Compound & Method & Remark & Relative energy E$_{rel}$ (reference: C2/c structure) [meV per atom] \\
\hline
rutile-type silica & PBEsol+D3(BJ) & doubtful: it includes the strain energy of another functional's geometry & -134.9 \\